[DFT-r2SCAN] rhombohedral barium copper arsenide (BaCu4As2) (#166), r2SCAN-optimized geometry: ρλ along the a axis at constant λ = 29.6 ×10⁻¹⁶ Ω m², c-axis ρ₀λ figure of merit in the constant-mean-free-path approximation = 42.6 ×10⁻¹⁶ Ω m², ρλ product (constant mean free path, from the direction-averaged conductivity) = 33.0 ×10⁻¹⁶ Ω m²
[DFT-r2SCAN] L10 PtCd, r2SCAN-optimized geometry: ρλ along the a axis at constant λ = 12.6 ×10⁻¹⁶ Ω m², c-axis ρ₀λ figure of merit in the constant-mean-free-path approximation = 9.32 ×10⁻¹⁶ Ω m², ρλ product (constant mean free path, from the direction-averaged conductivity) = 11.3 ×10⁻¹⁶ Ω m²
[DFT-HSE06] tetragonal barium copper phosphide (BaCu8P4) (#87), r2SCAN-optimized geometry: ρλ along the a axis at constant λ = 34.4 ×10⁻¹⁶ Ω m², c-axis ρ₀λ figure of merit in the constant-mean-free-path approximation = 12.4 ×10⁻¹⁶ Ω m², ρλ product (constant mean free path, from the direction-averaged conductivity) = 21.7 ×10⁻¹⁶ Ω m²
[DFT-r2SCAN] YNiAl3 (Pnma), r2SCAN structure, axes b < a < c: ρλ along the a axis at constant λ = 31.4 ×10⁻¹⁶ Ω m², ρ₀λ product along b (constant mean free path approximation) = 9.88 ×10⁻¹⁶ Ω m², c-axis ρ₀λ figure of merit in the constant-mean-free-path approximation = 42.7 ×10⁻¹⁶ Ω m², ρλ product (constant mean free path, from the direction-averaged conductivity) = 19.2 ×10⁻¹⁶ Ω m²
[DFT-HSE06] orthorhombic zirconium niobium phosphide (ZrNbP) (#62), r2SCAN-relaxed structure, b < a < c: ρλ along the a axis at constant λ = 18.4 ×10⁻¹⁶ Ω m², ρ₀λ product along b (constant mean free path approximation) = 25.4 ×10⁻¹⁶ Ω m², c-axis ρ₀λ figure of merit in the constant-mean-free-path approximation = 19.6 ×10⁻¹⁶ Ω m², ρλ product (constant mean free path, from the direction-averaged conductivity) = 20.7 ×10⁻¹⁶ Ω m²
[DFT-HSE06] δ′-Al3Li (Pm-3m), r2SCAN structure: ρλ at constant λ = 8.26 ×10⁻¹⁶ Ω m²
[DFT-HSE06] tetragonal Hf-Ag compound Hf2Ag (#139), r2SCAN-optimized geometry: ρλ along the a axis at constant λ = 19.1 ×10⁻¹⁶ Ω m², c-axis ρ₀λ figure of merit in the constant-mean-free-path approximation = 29.3 ×10⁻¹⁶ Ω m², ρλ product (constant mean free path, from the direction-averaged conductivity) = 21.6 ×10⁻¹⁶ Ω m²
[DFT-r2SCAN] hexagonal Sr-Hg compound SrHg2 (#191), r2SCAN-optimized geometry (remark: the lattice has imaginary phonons at 295 K in one or more functionals): ρλ along the a axis at constant λ = 16.7 ×10⁻¹⁶ Ω m², c-axis ρ₀λ figure of merit in the constant-mean-free-path approximation = 17.0 ×10⁻¹⁶ Ω m², ρλ product (constant mean free path, from the direction-averaged conductivity) = 16.8 ×10⁻¹⁶ Ω m²